Simulation summary

According to LAK on r2SCAN geometries, an In atom (bonded to 6 O; to 5 O without the defect; 3.29 Å from the defect) at an O vacancy (charge +2; the missing O was bonded to 2 In and 1 Zn; nearest metals Zn at 1.9 Å, In at 1.9 Å, In at 2.3 Å, In at 3.1 Å and In at 3.2 Å) in amorphous oxide with a metal composition of In:Ga:Zn = 4:1:1 (remark: such values missed their lab check, which had only other elements; a learned potential made the glass) has a quadrupole coupling C_Q of ¹¹⁵In of 84 MHz.
According to PBE0-D3(BJ)/SMD//B3LYP-D4, Si–Ge bond cleavage in SiH(GeH3)(OH)-GeH3 (SiGe cluster model) by OH⁻ and N(CH3)4⁺ in aqueous solution (microsolvated by 3 additional H2O, c(preassociated etchant) = 1 mol/L, associative path) (remark: this method missed its lab check; in ωB97M-V/SMD it lies below a neighboring minimum, so is no barrier from that side) has a Gibbs energy of the second transition state relative to the separated reactants (Si-Ge breaks, 25 °C) of 5.2 kJ/mol.
At the LAK on r2SCAN geometries level, an O atom (bonded to 1 In and 2 Ga; 3.16 Å from the defect) at an O vacancy holding one H (charge -1; as H on metal; the missing O was bonded to 3 Ga; nearest metals Ga at 1.9 Å, Ga at 2.1 Å, Ga at 2.2 Å, Ga at 3.2 Å and Ga at 3.3 Å) in amorphous indium-gallium oxide (1:5 In:Ga) (remark: such values missed their lab check; a learned potential made the glass; metals trap two of the electrons, and in HSE06 such forms are almost never as stable as charge +1) shows a quadrupole coupling C_Q of ¹⁷O of 4.41 MHz.
At the HSE06-D3(BJ)//r2SCAN+rVV10 with a ωB97M-V cluster correction level, the etch step (*Ge)SiH(OH)2 + HF(g) + H2O(g) → *GeH + H2O(g) + SiHF(OH)2(g) (HF breaking the last Si-Ge back bond, with H2O as the proton's relay) on Ge(111) surface with each topmost Ge atom bonded to one H atom (periodic slab with a lateral area of 1.25 nm²) (remark: r2SCAN+rVV10 missed its lab check on barriers) shows an activation barrier (from the adsorbed state) of 1.05 eV, a transition-state energy (relative to the separated reactants) of 0.04 eV and a reverse barrier (from the adsorbed products) of 1.92 eV.
At the binary-encounter-Bethe (BEB) theory on G0W0 levels//ωB97X-D3(BJ) level, gaseous HfCl3(NHMe) (name: trichloro(methylamido)hafnium) (remark: not checked against measurements) shows a peak total electron-impact ionization cross section of 19.7 Å² and an electron energy at the peak of the ionization cross section of 70 eV.
At the RPBE//rev-vdW-DF2 level, the reaction CoH(PF3)4(g) + 2 SiH2Cl2(g) → CoSi2(s) + 4 PF3(g) + 1/2 H2(g) + 4 HCl(g) (remark: this method missed its lab check, putting depositions too far uphill) shows an electronic reaction energy of 3.03 eV, a reaction free energy with each gas at 1 bar (200 °C) of -1.04 eV, a reaction free energy with each gas at 1 bar (300 °C) of -1.81 eV and a reaction free energy with each gas at 1 bar (400 °C) of -2.57 eV.
According to RPBE//rev-vdW-DF2, the reaction Ru(C6H6)(tmm)* → Ru(tmm)* + C6H6* on Ru(0001) precovered with 10.1 H per nm² (1.59 nm² cell, tmm: trimethylenemethane) (remark: the search may have missed a lower arrangement of the layer; any barrier to entering the layer is left out; DFT didn't follow the whole path) has an energy of the transition state relative to the gas-phase reactant of 1.35 eV.
At the r2SCAN ΔSCF on r2SCAN+rVV10 geometries level, a C atom (in C5O5W; bonded to O and W; C-O 1.15 Å, C-W 1.97 Å) of the adsorbed product of the step W(CO)6 → W(CO)5* + CO on hydroxylated monoclinic HfO2(-111), with 2.3 terminal OH and 2.3 bridging OH per nm² (coverage 0.76 per nm²) (remark: its lab check passed, but had no case like this; the product may have lower forms) shows a core-level C 1s binding energy (from the vacuum level of the adsorbate-free surface, calibrated to one measured line) of 291.44 eV.